Relaxed structures from a DFT study of Y on La's site next to Zr on La's site in La2O3 (P-3m1)

They can include metastable forms, forms that only their symmetry keeps from distorting, and reference structures, such as a clean host or a free molecule. Many lattices were held, and may come from another functional. Learned potentials proposed many of the starting structures, and made any amorphous part.

A supercell with the defect (46 La, 72 O, 1 Y and 1 Zr atoms, charge -1), relaxed in r2SCAN:
120
Lattice="0 13.6321 0 11.8057 -6.816 0 0 -6.816 -12.254" pbc="T T T"
O 5.961 -10.234 -12.21
O 11.771 -6.673 -12.204
O 9.781 -3.417 -12.213
O 3.971 0.143 -12.206
O 4.311 -6.843 -12.112
O 11.431 -0.026 -12.111
La 11.785 -11.473 -10.804
La 9.877 -7.922 -10.778
La 3.955 -4.656 -10.804
La 5.867 -1.108 -10.779
La 1.969 -1.024 -10.833
La 1.969 5.653 -10.799
La 5.944 -7.945 -10.72
La 7.858 -4.526 -10.719
La 11.763 -4.522 -10.739
La 9.799 -1.13 -10.72
La 3.983 2.295 -10.74
La 7.885 2.29 -10.72
O 0.05 -2.313 -10.274
O 3.886 -2.313 -10.274
O 7.958 -9.087 -10.06
O 1.968 -5.758 -10.104
O 7.785 -2.271 -10.058
O 11.804 -2.264 -10.076
O 1.969 1.192 -10.12
O 3.938 4.553 -10.076
O 5.938 -5.662 -9.995
O 9.805 -5.666 -10.041
O 5.937 1.149 -10.042
O 9.804 1.154 -9.995
O 1.968 -1.115 -8.475
O 5.935 -7.951 -8.268
O 9.912 -7.93 -8.319
O 0.037 -4.563 -8.321
O 3.899 -4.563 -8.322
O 11.786 -4.552 -8.271
O 5.83 -1.115 -8.319
O 9.807 -1.135 -8.266
O 3.957 2.264 -8.271
O 1.968 5.629 -8.306
O 7.848 -4.518 -8.218
O 7.894 2.298 -8.218
La 0.05 -2.282 -7.726
La 3.886 -2.281 -7.726
La 1.969 1.117 -7.672
La 5.864 -5.68 -7.613
La 9.813 -5.655 -7.615
La 11.783 -2.268 -7.622
La 7.828 -2.235 -7.625
La 9.878 1.136 -7.611
La 5.93 1.161 -7.616
La 3.96 4.55 -7.622
La 7.914 4.581 -7.625
La 1.969 7.86 -7.642
O 9.795 -3.375 -6.151
O 0.02 6.779 -6.19
O 3.916 6.779 -6.192
O 7.919 -6.828 -6.141
O 5.747 -3.326 -6.085
O 1.968 -3.206 -6.13
O 0.216 -0.115 -6.144
O 3.72 -0.118 -6.145
O 7.821 -0.011 -6.141
O 1.968 3.355 -6.071
O 5.946 3.44 -6.149
O 9.993 3.49 -6.084
Y 1.967 -1.133 -4.825
La 9.92 -7.97 -4.614
La 7.897 -4.549 -4.638
La 3.91 -4.448 -4.587
La 5.82 -1.155 -4.615
La 9.806 -1.135 -4.625
La 0.124 2.251 -4.583
La 3.815 2.252 -4.583
La 7.844 2.266 -4.638
La 5.935 5.681 -4.624
La 0.027 9.184 -4.587
La 1.967 5.589 -4.529
O 9.869 -5.69 -4.029
O 7.838 -2.277 -3.988
O 11.711 -2.267 -3.97
O 5.872 1.125 -4.029
O 9.876 1.162 -4.01
O 4.029 4.55 -3.969
O 7.903 4.539 -3.987
O 1.968 7.963 -3.975
O 5.865 7.979 -4.01
O 0.209 -2.139 -3.867
O 3.726 -2.139 -3.867
O 1.969 0.861 -3.871
O 7.839 -4.558 -2.229
O 5.906 -1.186 -2.214
O 9.862 -1.15 -2.156
O 7.902 2.256 -2.23
O 11.803 2.372 -2.177
O 9.836 5.632 -2.215
O 5.881 5.666 -2.155
O 3.939 9.188 -2.177
O 0.011 2.057 -2.133
O 3.925 2.058 -2.134
O 1.968 5.76 -2.02
Zr 1.968 1.45 -1.794
La 0.048 4.424 -1.585
La 3.888 4.425 -1.585
La 9.778 -5.73 -1.51
La 7.883 -2.303 -1.53
La 3.878 -2.119 -1.474
O 1.968 -0.671 -1.537
La 5.962 1.084 -1.51
La 9.875 1.146 -1.537
La 7.861 4.512 -1.53
La 5.867 7.962 -1.536
La 1.969 8.051 -1.513
La 0.055 11.512 -1.474
O 1.969 2.96 -0.281
O 9.812 -3.517 -0.071
O 5.93 3.3 -0.07
O 7.898 -0.002 -0.013
O 7.845 6.814 -0.014
O 1.968 10.28 -0.037
